Ni2IrZn (Pmm2) by r²SCAN -> A_U 1.2
Zr3RuAl3Si2 (P-62m) by r²SCAN -> A_U 0.24
Cr2NiRh5 (I4/mmm) by r²SCAN -> A_U 0.65
Sr2Ni4InAs3 (P-4m2) by r²SCAN -> A_U 0.11
La2MgIr3As4 (P-4m2) by r²SCAN -> A_U 0.09
ScCo4Zn (F-43m) by r²SCAN -> A_U 0.71
La6Ru2RhAu (R3) by r²SCAN -> A_U 0.39
Y12MgCo6 (Im-3) by r²SCAN -> A_U 0.02
Sc6SiBi2 (P-62m) by r²SCAN -> A_U 0.11
TiFe3 (P4/mmm) by r²SCAN -> A_U 0.11
SrPd2Zn5 (Immm) by r²SCAN -> A_U 0.17
LaMg15 (P-6m2) by r²SCAN -> A_U 4.3
La3IrAs (Cmcm) by r2SCAN+rVV10 -> A_U 2.7
Ca2Cu4Ga3Ge (P-4m2) by r²SCAN -> A_U 0.75
La3Au2As4 (C2/m) by r2SCAN+rVV10 -> A_U 0.87
RuPd4Pt5 (P4/mmm) by r²SCAN -> A_U 0.35
V4MoFe (P4/mmm) by r²SCAN -> A_U 1.1
Mn2CuGa4 (I4/mmm) by r²SCAN -> A_U 28
Nb2CSe2 (P-3m1) by r2SCAN+rVV10 -> A_U 4.4
marcasite cobalt disulfide by r²SCAN -> A_U 1.3
Mn3Fe (Immm) by r²SCAN -> A_U 1.4
YMgZn3 (Cmcm) by r²SCAN -> A_U 1.2
Y5Rh2Ag (I4/mcm) by r²SCAN -> A_U 0.19
Ba5Ag2Ga (I4/mcm) by r²SCAN -> A_U 1.2
La3N2 (P-3m1) by r2SCAN+rVV10 -> A_U 8.2
TiSnSe (P4/nmm) by r²SCAN -> A_U 1.9
Ba8Bi10O27 (R-3) by r²SCAN -> A_U 0.13
ZrFe4In (F-43m) by r²SCAN -> A_U 1.3
Mn2ZnGa2 (C2/m) by r²SCAN -> A_U 2.9
VGa (P4/mmm) by r²SCAN -> A_U 2.5
V5W4Fe (P4/mmm) by r²SCAN -> A_U 0.54
LaNb6Sn5 (R-3m) by r²SCAN -> A_U 0.27